Calculated properties

r²SCAN run on Mo3Rh5 (space group Amm2, orthorhombic), neutral rhodium vacancy (V_{Rh}) (site 3 of 3), supercell of 32 atoms, under rhodium-rich conditions finished: formation enthalpy = 3.02 eV
HSE run on Li2HfF6 (lithium hexafluorohafnate) (space group P-31m, trigonal), neutral fluorine vacancy (V_{F}), relative to the pure elements, supercell of 27 atoms finished: formation enthalpy = 6.91 eV
r²SCAN run on Ge7SSe5Te (space group Cm, monoclinic), neutral germanium interstitial (Ge_{i}), relative to the pure elements, supercell of 42 atoms (remark: doubtful: it includes the strain energy of another functional's geometry) finished: formation enthalpy = 2.47 eV
HSE06+D3(BJ) run on PtS4Se4Sn3 (space group P1, triclinic), neutral sulfur vacancy (V_{S}) (site 2 of 4), relative to the pure elements, supercell of 24 atoms (remark: doubtful: it includes the strain energy of another functional's geometry) finished: formation enthalpy = 2.49 eV
HSE run on Hg4MgSeTe4 (space group Imm2, orthorhombic), neutral selenium antisite on the mercury site (Se_{Hg}) (site 1 of 4), relative to the pure elements, supercell of 30 atoms (remark: doubtful: it includes the strain energy of another functional's geometry) finished: formation enthalpy = 1.83 eV
GGA-PBEsol run on Co8Cu (space group I4/mmm, tetragonal), neutral copper antisite on the cobalt site (Cu_{Co}) (next to 10 Co and 2 Cu), supercell of 27 atoms, under copper-rich conditions finished: formation enthalpy = 0.34 eV
TPSS run on Cu2Ge4NbV (space group P4mm, tetragonal), neutral hydrogen in an interstitial position (H_{i}), relative to the pure elements, supercell of 32 atoms (remark: doubtful: it includes the strain energy of another functional's geometry) finished: formation enthalpy = 0.78 eV
MACE-MPA-0 (machine-learned potential) run on SrLaPSe (space group R3m), neutral Se-on-P antisite, 28-atom cell, from the pure elements finished: formation enthalpy = -1.28 eV
HSE run on AlCu2Ni (space group Cm, monoclinic), neutral copper antisite on the nickel site (Cu_{Ni}), relative to the pure elements, supercell of 36 atoms (remark: doubtful: it includes the strain energy of another functional's geometry) finished: formation enthalpy = 0.24 eV
GGA-PBEsol run on Hf3ZrS5Se3 (space group P3m1), neutral S-on-Se antisite (site 3 of 3), 36-atom cell, from the pure elements (remark: doubtful: it includes the strain energy of another functional's geometry) finished: formation enthalpy = -0.47 eV
r²SCAN run on C3Hf3N2Ti2 (space group R3m, rhombohedral), neutral hydrogen in an interstitial position (H_{i}), relative to the pure elements, supercell of 40 atoms finished: formation enthalpy = 1.42 eV
GGA-PBEsol run on Al5Sc2Zr (space group I4/mmm, tetragonal), neutral zirconium interstitial (Zr_{i}), relative to the pure elements, supercell of 32 atoms (remark: doubtful: it relaxed to a cell whose proportions differ from the given one's by over 8%) finished: formation enthalpy = 2.42 eV
r²SCAN run on ClF2GeRb (space group P21/m, monoclinic), neutral rubidium vacancy (V_{Rb}), relative to the pure elements, supercell of 40 atoms finished: formation enthalpy = 5.07 eV
r2SCAN+D3(BJ) run on TiClI2 (space group Ama2), neutral Ti vacancy, 32-atom cell, from the pure elements finished: formation enthalpy = 2.32 eV
HSE run on In5Al2As6Sb (space group Cm), neutral H interstitial, 28-atom cell, from the pure elements (remark: doubtful: it includes the strain energy of another functional's geometry) finished: formation enthalpy = 1.93 eV
HSE run on In2Li2S6Si (space group Cc, monoclinic), neutral indium antisite on the lithium site (In_{Li}) (site 2 of 2), relative to the pure elements, supercell of 44 atoms finished: formation enthalpy = 2.68 eV